Relaxed structures from a DFT study of interstitial H near the interface of amorphous Y2O3 on amorphous SiO2

They can include metastable forms and reference structures, such as a clean host or a free molecule. Learned potentials proposed many of the starting structures, and made any amorphous part.

A periodic cell (HO130Si35Y40, charge +1), relaxed in r2SCAN:
206
Lattice="11 0 0 0 11 0 0 0 24.2653" pbc="T T T"
Si 1.232 5.886 0.147
Y 9.077 6.696 0.389
O 10.386 2.274 0.507
O 10.777 5.25 0.487
Y 7.288 9.634 0.462
Si 4.259 0.855 0.603
O 1.24 7.428 0.69
O 6.944 7.543 0.683
O 8.716 0.251 1.028
O 2.396 5.187 1.037
O 5.636 0.208 1.09
Y 5.106 6.654 1.146
O 5.5 4.541 1.214
O 9.149 8.574 1.438
O 3.266 1.553 1.713
O 7.928 3.045 1.675
O 3.812 8.368 1.688
O 0.771 0.058 1.855
Y 3.727 3.719 2.088
Y 10.047 3.941 2.22
O 8.626 5.803 2.296
Y 7.123 1.074 2.64
O 6.87 9.651 2.649
Y 2.07 7.077 2.8
Y 10.124 9.987 2.77
O 5.532 2.654 3.103
Y 7.64 7.694 3.102
Y 6.912 4.408 3.187
O 5.879 6.424 3.28
Y 1.835 1.062 3.412
O 0.448 2.841 3.534
O 3.308 5.206 3.648
Y 4.778 9.457 3.611
O 0.731 8.631 3.738
O 0.502 5.751 3.782
O 8.85 0.516 3.976
O 8.762 3.817 4.363
O 9.024 8.74 4.434
O 6.034 0.354 4.49
O 3.372 7.939 4.46
O 3.292 10.787 4.485
O 2.929 2.551 4.824
Y 1.669 4.369 5.01
Y 10.433 7.203 4.976
Y 9.945 2.07 5.091
Y 5.048 2.169 5.167
Y 4.582 6.214 5.168
O 0.631 0.36 5.256
O 6.257 8.357 5.253
O 5.972 4.284 5.385
Y 1.961 9.339 5.44
Y 7.568 10.189 5.36
O 9.116 6.279 6.422
O 0.505 3.02 6.544
Y 7.895 4.474 6.523
O 2.92 5.495 6.515
Y 2.086 1.424 6.626
O 8.407 2.251 6.713
O 0.646 7.912 6.671
O 4.251 1.527 7.215
O 4.121 8.232 7.422
O 6.6 10.464 7.429
Y 6.338 7.996 7.497
O 2.114 10.414 7.538
O 6.594 5.87 7.974
Y 2.312 7.015 7.997
Y 0.028 9.954 8.332
Y 7.675 1.147 8.397
Y 9.922 6.749 8.394
O 8.931 8.892 8.4
Y 4.294 10.291 8.422
Y 10.747 3.283 8.581
O 9.013 4.561 8.636
O 0.797 5.308 8.727
O 9.944 1.108 8.928
Y 4.36 2.856 8.895
O 1.965 2.064 8.996
H 1.422 1.275 9.199
O 0.551 8.122 9.238
O 6.512 2.887 9.262
O 5.849 8.766 9.552
Y 7.203 4.95 9.858
O 4.579 1.081 10.024
O 2.734 6.99 10.345
Y 7.82 9.087 10.345
O 0.789 10.712 10.348
O 8.566 6.872 10.372
O 3.259 9.711 10.399
O 7.768 0.259 10.487
O 3.562 4.133 10.596
Y 1.573 5.198 10.707
O 0.122 3.331 10.936
O 5.476 5.975 11.037
Y 9.946 0.769 11.108
Y 2.696 0.675 11.154
Y 4.573 8.05 11.202
Y 1.297 8.605 11.155
O 10.949 6.497 11.512
Y 6.213 1.527 11.582
O 9.817 9.477 11.615
Si 4.636 4.747 11.694
Si 9.364 6.406 11.72
O 8.705 4.917 11.918
O 5.687 3.59 12.018
O 8.314 2.305 12.062
O 6.45 9.113 12.414
O 0.891 1.452 12.489
Si 0.478 2.994 12.503
O 4.234 0.924 12.729
Si 8.71 3.598 12.919
O 1.64 4.075 12.927
O 3.723 5.428 12.924
O 3.088 8.536 12.867
O 8.938 7.383 12.964
Si 9.594 8.873 13.099
O 10.22 3.353 13.452
O 0.09 8.718 13.722
Si 2.404 5.205 13.845
Si 6.956 9.719 13.831
O 8.595 9.883 13.863
O 6.333 0.263 13.983
O 1.388 6.471 13.982
Si 4.692 0.487 14.2
O 7.776 3.963 14.161
Si 3.486 8.656 14.418
O 4.152 10.081 14.728
Si 0.879 7.783 14.818
O 4.492 7.475 14.923
O 6.827 6.239 15.165
O 6.654 8.85 15.159
O 4.222 1.571 15.291
O 2.692 4.753 15.35
O 2.157 8.584 15.343
Si 7.337 4.751 15.491
Si 5.941 7.487 15.667
O 0.099 4.213 15.95
O 6.1 3.939 16.12
O 10.943 7.522 16.091
Si 1.65 4.145 16.436
O 2.004 2.586 16.493
O 8.6 4.795 16.514
Si 3.382 1.782 16.665
O 9.376 2.285 16.833
Si 9.839 3.83 16.907
O 2.879 0.413 17.339
O 6.867 1.689 17.341
O 5.805 7.437 17.296
Si 5.923 3.028 17.43
O 4.365 2.666 17.591
Si 10.566 7.887 17.628
O 9.065 8.471 17.625
O 1.734 4.957 17.838
Si 8.399 1.548 17.902
O 4.153 9.289 17.965
O 8.941 0.052 18.108
O 6.777 9.702 18.076
O 10.359 4.035 18.438
Si 5.576 8.657 18.353
O 0.523 8.942 18.404
O 10.645 6.545 18.483
Si 8.324 9.618 18.483
Si 3.452 10.598 18.596
O 6.413 3.872 18.723
Si 0.431 5.182 18.81
O 4.536 0.564 19.3
O 8.412 2.279 19.353
O 2.382 10.133 19.706
Si 1.087 9.196 19.911
Si 7.213 3.181 19.956
O 5.607 8.428 19.96
O 8.458 9.253 20.068
O 0.883 5.212 20.345
Si 5.027 1.096 20.739
O 6.171 2.231 20.733
O 1.383 7.8 20.697
O 0.021 10.033 20.811
O 7.785 4.321 20.923
O 3.298 6.008 21.015
Si 1.72 6.288 21.219
O 8.401 6.87 21.302
Si 5.463 9.185 21.418
O 5.678 10.801 21.427
O 3.77 1.764 21.503
Si 8.288 8.473 21.454
O 5.892 6.067 21.584
Si 7.439 5.64 21.784
Si 4.404 5.77 22.174
O 4.152 8.813 22.167
O 6.893 8.821 22.233
Si 10.67 10.013 22.398
O 4.466 4.156 22.51
O 9.421 8.923 22.564
Si 3.678 2.754 22.786
O 1.342 6.078 22.771
O 10.17 0.442 23.012
O 0.988 9.763 23.242
O 7.982 1.837 23.332
O 7.76 5.29 23.326
O 2.246 2.744 23.431
O 4.064 6.597 23.496
O 4.763 2.142 23.921
Y 2.845 8.708 23.889
Y 6.788 3.416 24.083
O 3.28 10.888 24.065
Y 1.201 0.945 24.215
Si 9.24 1.321 24.15

A periodic cell (HO130Si35Y40, charge -1), relaxed in r2SCAN:
206
Lattice="11 0 0 0 11 0 0 0 24.2653" pbc="T T T"
Si 1.245 5.872 0.176
O 10.439 2.28 0.545
O 10.784 5.253 0.515
Y 9.079 6.69 0.453
Y 7.323 9.633 0.46
Si 4.296 0.885 0.575
O 6.972 7.528 0.622
O 1.275 7.414 0.715
O 5.709 0.287 1.014
O 8.734 0.273 0.989
O 2.399 5.144 1.056
O 5.511 4.553 1.232
Y 5.145 6.669 1.172
O 9.163 8.589 1.461
O 3.301 1.573 1.69
O 7.961 3.081 1.678
O 3.833 8.369 1.692
O 0.833 0.041 1.875
Y 3.767 3.722 2.178
Y 10.099 3.963 2.316
O 8.653 5.85 2.377
Y 7.16 1.08 2.629
O 6.839 9.637 2.577
Y 2.098 7.04 2.83
Y 10.184 9.982 2.804
O 5.592 2.667 3.113
Y 6.955 4.435 3.226
Y 7.645 7.745 3.178
O 5.891 6.449 3.294
Y 1.884 1.062 3.453
O 0.468 2.804 3.575
O 3.32 5.218 3.688
O 0.739 8.578 3.719
Y 4.814 9.436 3.658
O 0.511 5.687 3.773
O 8.887 0.502 3.921
O 6.056 0.324 4.446
O 8.821 3.792 4.353
O 3.384 7.921 4.463
O 9.055 8.773 4.482
O 3.31 10.749 4.467
O 3.005 2.558 4.812
Y 10.432 7.159 4.965
Y 9.948 2.016 5.139
Y 1.679 4.321 5.063
O 0.642 0.315 5.223
Y 5.165 2.172 5.207
Y 4.586 6.228 5.238
O 6.334 8.392 5.222
O 6.014 4.333 5.386
Y 1.959 9.327 5.434
Y 7.61 10.279 5.421
O 8.035 2.035 6.432
O 9.163 6.175 6.4
O 0.472 2.966 6.542
O 2.957 5.426 6.54
Y 7.929 4.399 6.572
O 0.681 7.851 6.609
Y 2.15 1.41 6.702
O 4.349 1.488 7.145
O 4.191 8.121 7.357
O 6.579 10.395 7.432
Y 6.452 7.972 7.493
O 2.13 10.36 7.512
O 6.705 5.826 7.997
Y 2.325 6.987 8.001
O 8.835 8.716 8.333
Y 10.984 9.895 8.274
Y 7.59 1.139 8.36
Y 9.937 6.617 8.407
Y 4.331 10.248 8.412
O 9.066 4.367 8.63
O 9.781 0.887 8.652
Y 10.996 3.14 8.733
O 2.195 2.262 8.783
Y 4.305 2.909 8.806
O 0.858 5.28 8.772
O 0.52 8.034 9.182
O 6.508 2.887 9.337
O 5.856 8.721 9.521
O 4.559 1.083 9.886
Y 7.266 4.888 9.902
H 0.427 1.716 10.117
O 2.779 7.006 10.276
Y 7.823 9.057 10.319
O 3.223 9.733 10.327
O 0.671 10.506 10.284
O 7.694 0.226 10.447
O 8.618 6.824 10.378
O 3.596 4.122 10.643
Y 2.396 0.861 10.734
Y 1.632 5.231 10.769
Y 9.928 0.747 11.004
O 0.112 3.66 11.108
O 5.499 5.971 11.068
Y 1.301 8.594 11.099
Y 4.554 8.066 11.156
Y 6.119 1.554 11.46
O 10.982 6.554 11.576
O 9.746 9.457 11.628
Si 4.661 4.745 11.734
Si 9.398 6.402 11.751
O 8.296 2.316 12.026
O 8.718 4.924 11.964
O 5.704 3.603 12.117
O 0.786 1.481 12.44
O 6.405 9.062 12.389
O 4.068 0.954 12.535
Si 0.44 3.036 12.572
O 3.033 8.414 12.829
Si 8.691 3.577 12.926
O 3.697 5.436 12.945
O 8.907 7.37 12.986
O 1.665 3.996 13.115
Si 9.528 8.876 13.111
O 10.171 3.333 13.544
O 6.198 0.284 13.835
O 0.005 8.726 13.785
Si 6.87 9.753 13.774
Si 2.409 5.203 13.906
O 8.511 9.892 13.857
Si 4.533 0.511 13.988
O 1.353 6.447 14.033
O 7.746 3.971 14.166
Si 3.432 8.642 14.359
O 4.058 10.097 14.577
Si 0.841 7.781 14.82
O 4.449 7.497 14.936
O 4.084 1.569 15.14
O 6.564 8.926 15.143
O 6.821 6.297 15.152
O 2.122 8.597 15.319
O 2.728 4.834 15.441
Si 7.321 4.799 15.463
Si 5.909 7.535 15.642
O 0.104 4.302 15.986
O 6.075 4.011 16.112
O 10.951 7.509 16.134
O 1.961 2.618 16.482
Si 1.654 4.192 16.469
O 8.578 4.835 16.506
Si 3.332 1.78 16.553
O 9.396 2.334 16.829
Si 9.83 3.891 16.904
O 2.85 0.425 17.285
O 6.879 1.731 17.28
O 5.809 7.477 17.282
Si 5.898 3.044 17.374
O 4.352 2.637 17.467
Si 10.571 7.913 17.648
O 9.074 8.513 17.631
Si 8.398 1.597 17.873
O 1.726 4.96 17.901
O 4.167 9.34 17.935
O 8.938 0.1 18.104
O 6.784 9.741 18.085
Si 5.579 8.693 18.336
O 0.526 8.976 18.416
O 10.318 4.09 18.452
O 10.642 6.59 18.538
Si 8.331 9.662 18.483
Si 3.446 10.643 18.552
O 6.324 3.86 18.709
Si 0.41 5.211 18.845
O 4.518 0.63 19.253
O 8.379 2.332 19.321
O 2.402 10.157 19.683
Si 7.17 3.214 19.934
O 5.592 8.447 19.942
Si 1.104 9.225 19.918
O 8.474 9.292 20.066
O 0.862 5.237 20.381
Si 4.999 1.129 20.708
O 6.173 2.235 20.735
O 1.381 7.825 20.706
O 0.054 10.072 20.823
O 7.736 4.382 20.868
O 3.291 6.052 21.03
Si 1.711 6.314 21.245
O 8.389 6.91 21.31
Si 5.443 9.197 21.405
O 5.615 10.815 21.388
O 3.748 1.812 21.457
Si 8.29 8.515 21.456
O 5.885 6.121 21.625
Si 7.432 5.671 21.793
Si 4.392 5.807 22.197
O 4.151 8.795 22.169
O 6.888 8.876 22.208
Si 10.694 10.045 22.411
O 4.445 4.189 22.482
O 9.421 8.977 22.558
Si 3.666 2.783 22.762
O 1.34 6.087 22.793
O 10.22 0.484 23.01
O 8.065 1.924 23.304
O 7.785 5.28 23.312
O 0.999 9.759 23.262
O 2.23 2.749 23.391
O 4.047 6.604 23.533
O 4.766 2.169 23.868
Y 2.864 8.71 23.931
Y 6.807 3.422 24.116
O 3.321 10.895 24.056
Si 9.285 1.365 24.153
Y 1.237 0.955 24.256

A periodic cell (HO130Si35Y40, charge -1), relaxed in r2SCAN:
206
Lattice="11 0 0 0 11 0 0 0 24.2653" pbc="T T T"
Si 1.184 5.899 0.131
Y 9.017 6.728 0.426
Y 7.261 9.675 0.45
O 10.365 2.317 0.506
O 10.721 5.29 0.477
Si 4.228 0.918 0.577
O 6.916 7.57 0.593
O 1.222 7.445 0.656
O 5.643 0.327 1.016
O 8.685 0.297 0.991
O 2.337 5.174 1.005
Y 5.101 6.703 1.143
O 5.465 4.584 1.2
O 9.099 8.619 1.444
O 3.217 1.613 1.672
O 7.883 3.083 1.671
O 3.778 8.389 1.661
O 0.763 0.113 1.887
Y 3.697 3.764 2.083
Y 10.025 4.005 2.27
O 8.574 5.87 2.337
Y 7.076 1.105 2.645
O 6.777 9.672 2.564
Y 2.034 7.091 2.795
Y 10.107 10.035 2.769
O 5.477 2.684 3.108
Y 6.862 4.449 3.195
Y 7.592 7.775 3.165
O 5.834 6.482 3.267
Y 1.826 1.131 3.475
O 0.419 2.881 3.52
O 3.261 5.219 3.628
Y 4.762 9.461 3.642
O 0.439 5.75 3.725
O 0.677 8.639 3.671
O 8.81 0.533 3.916
O 8.724 3.82 4.328
O 3.319 7.964 4.434
O 8.994 8.83 4.446
O 3.273 10.789 4.384
O 6.015 0.377 4.49
Y 10.383 7.233 4.926
O 2.886 2.571 4.957
Y 1.598 4.387 5.029
Y 9.896 2.055 5.08
O 0.606 0.413 5.23
Y 5.029 2.195 5.217
Y 4.514 6.248 5.178
O 6.268 8.445 5.207
O 5.933 4.33 5.349
Y 1.885 9.423 5.393
Y 7.566 10.303 5.441
O 9.018 6.312 6.318
O 2.817 5.618 6.402
O 0.347 3.047 6.458
Y 7.867 4.472 6.489
O 8.184 2.088 6.576
O 0.575 7.947 6.591
Y 2.068 1.564 6.866
O 4.288 1.473 7.215
O 4.128 8.229 7.374
O 2.051 10.388 7.428
Y 6.312 8.019 7.478
O 6.574 10.439 7.485
O 6.579 5.877 7.913
Y 2.252 7.077 7.932
Y 9.895 6.782 8.306
O 8.946 8.936 8.388
Y 0.051 10.007 8.381
Y 4.233 10.313 8.44
Y 7.625 1.155 8.455
Y 10.8 3.328 8.536
O 8.973 4.528 8.514
O 0.654 5.466 8.585
O 2.096 3.156 8.671
O 9.985 1.122 8.886
Y 4.247 2.655 9.047
H 2.749 0.947 9.147
O 0.561 8.121 9.181
O 6.532 2.888 9.402
O 5.891 8.628 9.569
Y 7.21 4.959 9.786
O 4.86 0.857 10.127
O 2.79 6.82 10.247
O 8.652 6.832 10.336
Y 7.851 9.066 10.329
Y 1.761 4.9 10.376
O 3.253 9.519 10.361
O 7.862 0.234 10.512
O 0.775 10.558 10.455
O 3.758 3.974 10.8
O 0.143 3.238 10.887
Y 10.023 0.752 11.089
O 5.593 5.864 11.147
Y 1.308 8.394 11.112
Y 2.738 0.456 11.162
Y 4.603 7.907 11.166
O 0.07 6.321 11.409
Si 9.488 6.297 11.641
O 9.771 9.403 11.617
Y 6.297 1.51 11.651
O 8.765 4.828 11.84
Si 4.786 4.649 11.878
O 8.428 2.215 12.174
Si 0.565 2.98 12.448
O 5.803 3.524 12.357
O 0.98 1.44 12.488
O 6.484 9.013 12.451
O 4.281 0.86 12.754
O 1.731 4.086 12.799
Si 8.819 3.573 12.915
O 9.08 7.233 12.938
O 3.152 8.456 12.867
O 3.835 5.435 13.022
Si 9.613 8.769 13.079
O 10.348 3.396 13.428
O 0.127 8.689 13.691
Si 2.431 5.19 13.779
Si 6.984 9.625 13.858
O 8.623 9.72 13.928
O 6.38 0.176 14.028
O 1.402 6.443 13.966
Si 4.735 0.419 14.209
O 7.961 4.006 14.198
Si 3.516 8.6 14.42
Si 0.9 7.757 14.786
O 4.176 10.022 14.75
O 4.485 7.421 14.999
O 6.83 6.196 15.217
O 6.648 8.797 15.213
O 4.263 1.502 15.313
O 2.652 4.696 15.294
O 2.172 8.554 15.332
Si 7.385 4.719 15.499
Si 5.939 7.438 15.713
O 0.069 4.177 15.965
O 6.151 3.843 16.06
O 10.956 7.519 16.069
Si 1.635 4.104 16.393
O 2.001 2.546 16.464
Si 3.384 1.751 16.645
O 8.582 4.779 16.608
O 9.363 2.264 16.864
Si 9.829 3.809 16.944
O 2.863 0.398 17.346
O 6.855 1.635 17.37
Si 5.925 2.988 17.396
O 5.811 7.398 17.351
O 4.361 2.654 17.569
Si 10.577 7.877 17.601
O 9.069 8.449 17.608
O 1.748 4.916 17.801
Si 8.387 1.525 17.928
O 4.159 9.278 17.959
O 8.947 0.034 18.134
O 6.784 9.682 18.077
O 10.679 6.529 18.449
Si 5.577 8.646 18.366
O 0.501 8.95 18.399
O 10.38 4.011 18.466
Si 8.331 9.591 18.475
Si 3.45 10.582 18.591
O 6.408 3.862 18.676
Si 0.462 5.166 18.784
O 4.534 0.55 19.293
O 8.393 2.276 19.369
O 2.382 10.111 19.701
Si 7.19 3.201 19.937
Si 1.058 9.214 19.906
O 5.596 8.455 19.977
O 8.475 9.219 20.054
O 0.919 5.215 20.314
Si 5.003 1.118 20.727
O 6.136 2.262 20.71
O 1.311 7.819 20.704
O 0.019 10.086 20.8
O 7.748 4.362 20.882
O 3.286 6.113 20.998
Si 1.698 6.314 21.213
O 8.39 6.879 21.342
Si 5.462 9.22 21.43
O 5.665 10.838 21.433
O 3.733 1.787 21.456
Si 8.295 8.484 21.464
O 5.872 6.099 21.603
Si 7.414 5.649 21.799
Si 4.369 5.817 22.169
O 4.162 8.842 22.191
O 6.902 8.868 22.22
O 4.378 4.196 22.434
Si 10.668 10.062 22.393
O 9.432 8.957 22.549
Si 3.611 2.79 22.734
O 1.304 6.062 22.748
O 10.161 0.487 22.998
O 0.978 9.806 23.242
O 7.99 1.905 23.286
O 2.169 2.76 23.346
O 7.736 5.269 23.326
O 4.019 6.617 23.5
O 4.697 2.209 23.874
Y 2.829 8.74 23.907
Si 9.223 1.373 24.134
Y 6.754 3.418 24.108
O 3.266 10.924 24.052
Y 1.181 0.986 24.259

A periodic cell (HO130Si35Y40, charge -1), relaxed in r2SCAN:
206
Lattice="11 0 0 0 11 0 0 0 24.2653" pbc="T T T"
Y 1.246 0.956 -0.001
Si 1.252 5.859 0.187
O 10.792 5.241 0.531
Y 9.078 6.666 0.451
Y 7.321 9.625 0.456
Si 4.305 0.89 0.571
O 10.442 2.271 0.561
O 6.967 7.515 0.623
O 1.283 7.405 0.715
O 5.728 0.308 0.998
O 8.743 0.255 0.992
O 2.414 5.137 1.061
O 5.512 4.539 1.243
Y 5.139 6.658 1.177
O 9.16 8.576 1.438
O 3.311 1.582 1.683
O 7.956 3.058 1.691
O 3.832 8.357 1.706
O 0.853 0.043 1.882
Y 3.773 3.72 2.2
Y 10.098 3.946 2.347
O 8.646 5.836 2.376
O 6.82 9.628 2.569
Y 7.155 1.057 2.653
Y 2.11 7.055 2.837
Y 10.184 9.981 2.769
O 5.586 2.648 3.139
Y 6.95 4.419 3.227
Y 7.638 7.73 3.156
O 5.883 6.439 3.297
Y 1.899 1.077 3.466
O 0.465 2.802 3.612
O 3.311 5.225 3.7
O 0.745 8.592 3.716
Y 4.843 9.432 3.718
O 0.507 5.686 3.762
O 8.903 0.499 3.909
O 8.82 3.789 4.363
O 9.064 8.756 4.418
O 6.115 0.32 4.501
O 3.382 7.929 4.489
O 3.345 10.761 4.486
O 3.012 2.569 4.838
Y 10.434 7.164 4.943
Y 1.674 4.325 5.052
O 0.719 0.36 5.22
Y 9.912 1.96 5.2
Y 5.176 2.15 5.234
Y 4.587 6.223 5.245
O 6.347 8.356 5.258
O 5.987 4.343 5.373
Y 1.944 9.358 5.433
Y 7.706 10.231 5.459
O 9.1 6.292 6.398
O 8.004 2.238 6.528
Y 7.896 4.473 6.54
O 0.462 2.983 6.566
O 2.936 5.449 6.556
O 0.674 7.842 6.595
Y 2.126 1.437 6.733
H 9.356 10.966 6.779
O 4.298 1.504 7.182
O 4.168 8.177 7.386
Y 6.452 7.994 7.518
O 2.079 10.386 7.529
O 6.526 10.427 7.454
O 6.62 5.827 8.004
Y 2.303 7.035 7.976
Y 7.718 1.107 8.329
Y 10.931 10.054 8.263
Y 9.908 6.72 8.387
O 8.728 8.717 8.411
Y 4.345 10.264 8.384
O 9.057 4.491 8.614
Y 10.93 3.258 8.677
Y 4.298 2.884 8.847
O 0.828 5.349 8.772
O 2.109 2.217 8.936
O 9.884 1.241 9.009
O 0.47 8.173 9.158
O 6.522 2.844 9.394
O 5.823 8.737 9.56
O 4.573 1.063 9.915
Y 7.248 4.902 9.87
O 2.723 7.018 10.283
O 0.655 10.681 10.309
O 8.596 6.82 10.402
Y 7.78 9.027 10.384
O 3.192 9.73 10.354
O 7.742 0.204 10.488
O 3.624 4.141 10.653
Y 1.639 5.215 10.736
Y 2.529 0.801 10.826
O 0.177 3.404 10.987
Y 9.868 0.75 11.133
O 5.511 5.984 11.091
Y 1.254 8.652 11.065
Y 4.516 8.056 11.169
Y 6.158 1.576 11.446
O 10.985 6.509 11.55
Si 9.401 6.378 11.745
O 9.785 9.438 11.65
Si 4.681 4.755 11.756
O 8.76 4.88 11.942
O 8.294 2.283 12.104
O 5.712 3.61 12.159
O 0.871 1.431 12.448
O 6.379 9.048 12.433
Si 0.499 2.978 12.528
O 4.129 0.945 12.565
O 3.012 8.43 12.845
Si 8.727 3.569 12.943
O 1.662 4.037 13.007
O 3.708 5.453 12.954
O 8.929 7.339 12.995
Si 9.543 8.847 13.13
O 10.232 3.299 13.486
O 0.009 8.718 13.82
Si 6.872 9.734 13.809
O 6.229 0.27 13.899
Si 2.402 5.204 13.88
O 8.516 9.868 13.855
Si 4.571 0.503 14.027
O 1.347 6.438 14.038
O 7.835 4 14.201
Si 3.434 8.64 14.372
O 4.067 10.091 14.598
Si 0.851 7.768 14.844
O 4.457 7.492 14.937
O 4.088 1.565 15.158
O 6.82 6.28 15.178
O 6.584 8.905 15.179
O 2.133 8.58 15.343
O 2.7 4.772 15.399
Si 7.34 4.792 15.497
Si 5.908 7.519 15.664
O 0.078 4.267 15.98
O 6.095 3.967 16.097
O 10.962 7.481 16.153
O 1.947 2.594 16.494
Si 1.632 4.165 16.456
Si 3.327 1.77 16.569
O 8.572 4.833 16.568
O 9.371 2.32 16.836
Si 9.821 3.87 16.93
O 2.853 0.41 17.293
O 6.861 1.699 17.3
O 5.795 7.454 17.3
Si 5.895 3.024 17.378
O 4.343 2.641 17.475
O 9.076 8.495 17.632
Si 10.57 7.89 17.665
Si 8.383 1.574 17.886
O 1.72 4.961 17.871
O 4.166 9.326 17.944
O 8.933 0.081 18.111
O 6.784 9.717 18.09
Si 5.575 8.676 18.351
O 0.525 8.953 18.43
O 10.345 4.054 18.466
Si 8.331 9.64 18.489
O 10.63 6.563 18.55
Si 3.447 10.629 18.562
O 6.33 3.853 18.701
Si 0.422 5.195 18.846
O 4.517 0.621 19.255
O 8.373 2.318 19.328
O 2.401 10.142 19.69
Si 7.167 3.21 19.936
Si 1.102 9.213 19.931
O 5.59 8.438 19.956
O 8.478 9.268 20.069
O 0.891 5.22 20.375
Si 4.997 1.125 20.711
O 6.164 2.239 20.735
O 1.369 7.814 20.721
O 0.056 10.069 20.829
O 7.74 4.382 20.86
O 3.299 6.068 21.03
Si 1.718 6.305 21.255
O 8.396 6.899 21.336
Si 5.447 9.195 21.416
O 5.623 10.814 21.386
O 3.741 1.805 21.452
Si 8.296 8.505 21.468
O 5.89 6.115 21.629
Si 7.433 5.659 21.802
Si 4.395 5.806 22.199
O 4.155 8.8 22.183
O 6.893 8.874 22.214
Si 10.701 10.043 22.419
O 4.434 4.188 22.468
O 9.427 8.977 22.562
Si 3.659 2.782 22.755
O 1.343 6.061 22.798
O 10.231 0.483 23.017
O 8.075 1.913 23.308
O 7.781 5.253 23.318
O 1.006 9.754 23.268
O 2.223 2.748 23.381
O 4.05 6.603 23.534
O 4.764 2.169 23.853
Y 2.869 8.709 23.948
Y 6.808 3.396 24.133
O 3.33 10.893 24.061
Si 9.291 1.355 24.163
